DFT results

| formula | space group | theory | remark | result |
|---|---|---|---|---|
| BaSrTa2N2O4 | Cm | SCAN | doubtful: it includes the strain energy of another functional's geometry | mixing enthalpy with respect to Ima2 SrTaNO2 and Ima2 BaTaNO2 9.099 meV per atom |
| Cu-Co-Al compound Cu2Co2Al7 | C2/m | PET-OMat-S (machine-learned potential) | - | formation energy from the elements -0.28 eV/atom |